Simulation summary

When Ti₂CoCu (space group P4mm) is calculated with AM05, the volume is 13.3 Å³ per atom.
When HfZr₂TiO₈ (space group C222) is calculated with LDA, the volume is 13.1 Å³ per atom.